Simulation summary

PBE run on Hf2Pd (space group I4/mcm) finished: magnetization M = 0.0 μ_B/atom
r2SCAN run on AgIn3Te5 (space group C222) finished: ρ_calc = 5.66 g/cc, decomposition energy ΔEd (compound minus competing phases) = 5 meV/atom, cohesive energy (E_coh) = 2.80 eV per atom